Computed values

crystal	space group	system	method	ionization potential [eV]
Ca6HfO8	No. 225	(100) facet, O-terminated, with Ca4O2 beneath, from the bulk band edges	r2SCAN meta-GGA	4.8
GaAl(BO3)2	R-3	(01-12) surface, ending in half a plane of B2O2 over 2 O, from the bulk band edges	r2SCAN meta-GGA	8.8
KNaThF6	P-3	(0001) surface, ending in K over 3 F, from the bulk band edges	r2SCAN meta-GGA	7.7
PbSb2Te4	No. 166	(10-14) facet, Te-terminated, with Sb beneath, from the bulk band edges	r2SCAN+rVV10	4.7
SrAs2O6	No. 162	(10-11) facet, terminated by 2 O, with As beneath, from the bulk band edges	r2SCAN meta-GGA	8.0
Co(C4H6N8)(N3)2	No. 2	(01-1) facet, HN3-terminated, with CHN3 beneath, from the bulk band edges	r2SCAN+rVV10	5.0
CsNiCl3	No. 194	(10-10) facet, Cs-terminated, with Cl beneath, from the bulk band edges	r2SCAN+U+rVV10	6.1
YGaF6	No. 225	(100) facet, F-terminated, with YGaF4 beneath, from the bulk band edges	HSE06 hybrid DFT	12.7
CaSnTeO6	No. 163	(10-12) facet, terminated by 2 O, with O beneath, from the bulk band edges	r2SCAN meta-GGA	7.9
Mn3Nb(PO4)4	No. 1	(01-1) facet, terminated by half a plane of O, with Mn beneath, from the bulk band edges	HSE06 hybrid DFT	5.4
Ti2O(PO4)2	No. 2	(100) facet, O-terminated, with O beneath, from the bulk band edges	r2SCAN meta-GGA	9.1
KGdGeS4	No. 4	(10-1) facet, Gd-terminated, with S beneath, from the bulk band edges	HSE06 hybrid DFT	5.9
BaSr2GaO4F	No. 140	(101) facet, terminated by half a plane of O2F, with Sr beneath, from the bulk band edges	r2SCAN meta-GGA	5.5
CaSi2B2O8	No. 2	(001) facet, O-terminated, with 2 O beneath, from the bulk band edges	HSE06 hybrid DFT	9.0
BeZnSi2As4	No. 82	(001) facet, terminated by half a plane of As, with BeSi beneath, from the bulk band edges	r2SCAN meta-GGA	5.6
ordered Ba0.5Sr0.5Te0.5Se0.5	No. 160	(21-34) facet, BaSrTeSe-terminated, with BaSrTeSe beneath, from the bulk band edges	HSE06 hybrid DFT	4.7